sapphire (Al₂O₃), Cl_{O}-F_{O} pair, charge +1, spin 1/2, about C1 symmetry, nucleus: O with 4 Al at 1.83 to 2.04 Å, 2.04 Å from the atom with the most spin | r2SCAN on HSE06 geometries (remark: this charge is never the stable one; in a test radical the isotropic part was over 25% off the all-electron value) | ¹⁷O isotropic hyperfine coupling constant: -134 MHz | anisotropic ¹⁷O hyperfine coupling constant b (A∥ = a + 2b): -10.7 MHz
a-Ga-Zn-O (cation ratio Ga:Zn = 1:5), Ga atom (neighbours O at 1.84, 1.94, 1.95, 1.99 and 2.11 Å; nearest metal Zn at 2.90 Å), defect-free, quenched sample 3 | LAK ΔSCF on r2SCAN geometries (remark: not checked against measurements; a learned potential made the glass) | ΔEB(Ga 2p) with respect to the pristine-film Ga average: 0.14 eV
perovskite (SrZrO₃)_8 containing 1 Zr-site Al and 1 O-site F, lowest arrangement found, stress-free, space group P1 | HSE06 on r2SCAN+rVV10 geometries (remark: not checked against measurements) | calculated band gap Eg: 5.17 eV
180° ferroelectric domain wall parallel to (010) in the polar orthorhombic (Pca2_1) phase of Zr₀.₈₇₅Ce₀.₁₂₅O₂, with the tetragonal pattern kept and the polar layers in register, one random arrangement of 216 sites | HSE06 on r2SCAN+rVV10 geometries (remark: not checked against measurements; the walls aren't all flat) | EDW: 178 mJ/m²
elementary step SiH₃N(CH₃)₂* → SiH₂N(CH₃)₂* + H* on the Co/Si-terminated CoSi(100) surface precovered by 3.2 Me-amd nm⁻², 1.56 nm² cell, Me-amd: N,N'-dimethylacetamidinate | rev-vdW-DF2 (remark: this method missed its lab check on clean surfaces' barriers; the layer has a lower arrangement that the search missed; the clean surface's cell may differ in width) | coverage-induced shift of the transition-state energy from its clean-surface value, both relative to the gas phase: 1.66 eV
gas-phase oxidative addition TaHCp2 + HI → TaH2Cp2I | ωB97X-D3(BJ) | q(Ta) (Hirshfeld, product): 0.31 e
clean W(100), one impact of a neutral 8 eV He atom, incident along the normal, on a line that passes 1.29 Å from W at the top and 1.64 Å from W at the top, slab at 0 K | r2SCAN molecular dynamics (remark: not checked against measurements; one trajectory, not a mean) | number of ruptured substrate bonds in the final configuration: 0.00
layered hexagonal (held flat) Al0.67Sc0.33N with Ca on 8.33% of the cation sites and Ti on 8.33% of the cation sites, stress-free, one quasi-random Al24Sc16Ti4Ca4N48 cell | HSE06 on r2SCAN+rVV10 geometries (remark: this method missed its lab check) | calculated band gap Eg (counting any defect levels): 1.83 eV
BN [F-43m], Pd on B's site | G0W0@r2SCAN + r2SCAN relaxation energies (remark: less sure for a partly filled d or f shell; a charge may not be stable; an unsure finite-size correction; the host's gap may be too narrow; not converged with the cell's size; not checked against measurements) | (2−/3−) thermodynamic transition level above the valence band edge: 6.12 eV
one Sc atom filling a monovacancy 1.8 Å beneath the Ir(100) surface | rev-vdW-DF2 (remark: this method missed its lab check on pure metals; the real surface reconstructs, unlike this one) | formation energy of substitutional Sc on the Ir site (referenced to the elemental solids): -2.28 eV | segregation energy E_seg with respect to the same type of site at a depth of 3.8 Å (negative if this site is favoured): -0.32 eV
a shorted capacitor of monoclinic (P21/c) Hf0.5Zr0.5O2 (001) between Ta-ended TaN(111) electrodes, 8 cation planes thick, ordered alloy, clamped to the polar phase's lattice, twofold axis a along the polar phase's long axis, rock-salt TaN strained to fit the film, abrupt single-domain model | RPBE on r2SCAN+rVV10 geometries (remark: not checked against measurements) | magnitude of the film's internal electric field along the surface normal: 0.0 MV/cm
a-InGaZnO (In:Ga:Zn = 10:1:1), In atom (neighbours O at 2.03, 2.08, 2.10 and 2.12 Å; nearest metal In at 3.22 Å; 2.25 Å from the defect) at an O vacancy (charge +2; the missing O was bonded to 4 In; nearest metals In at 2.2 Å, In at 2.4 Å, In at 2.7 Å, In at 2.8 Å and In at 3.5 Å) | r2SCAN (remark: not checked against measurements; a learned potential made the glass; without the cell's charged background, about 0.2 eV higher per unit of positive charge; with the core hole its sign may differ) | initial-state chemical shift of the In 1s binding energy from its mean in the defect-free film: 0.76 eV | In 1s binding energy shift without final-state effects, relative to the same atom in the absence of the defect: 0.78 eV
reaction Co(tmeda)Cl2* → Co(CH3N(CH3)CH2CHN(CH3)CH3)Cl2* + H* on Si-terminated CoSi2(111) precovered with 8.1 H per nm², 1.49 nm² cell, tmeda: tetramethylethylenediamine | rev-vdW-DF2 (remark: this method missed its lab check on clean surfaces' barriers; the layer has a lower arrangement that the search missed; the barrier may be too low, as DFT didn't follow the whole path; the clean surface was searched harder than the layer; the clean surface's value is doubtful) | coverage-induced shift of the transition-state energy from its clean-surface value, both relative to the gas phase: 0.99 eV
the reaction SiH4* + Cl* → SiH3* + HCl* on Si-terminated PtSi(011) (axes b < a < c) precovered with 6.3 Cl per nm², 1.58 nm² cell | r2SCAN+rVV10//rev-vdW-DF2 (remark: the same calculation in rev-vdW-DF2 missed its lab check on clean surfaces' barriers; only an estimate, as no saddle converged) | coverage-induced shift of the transition-state energy from its clean-surface value, both relative to the gas phase: 0.98 eV
Sb_Si at the coincidence-site-lattice interface between Si-terminated NiSi₂(111) and N-terminated TiN(111), one solute atom per 0.88 nm², matched at 7:12 surface cells, rotated by 10.9°, TiN strained by -2.8% and -2.8% | PBEsol (remark: not checked against measurements; an idealized interface, with no sites tried inside the TiN) | segregation energy at the most stable site, relative to a substitutional site in bulk NiSi₂ (negative = favorable segregation): -1.27 eV
unsupported (110) slab of rutile GeO₂ (space group P42/mnm) containing 4 cation layers, 2×1 cell, with 1 × (3 O replaced by 2 N) on each face per 36 Å² cell | r2SCAN+rVV10 (remark: not checked against measurements; rough) | E(triplet) − E(singlet): 2.2 eV